{"compound": "Y4ScS4", "space_group": "I4/m", "system": "(110) surface plane, 11.9 Å slab", "method": "r2SCAN+SOC", "calculated band gap [eV]": 0.00}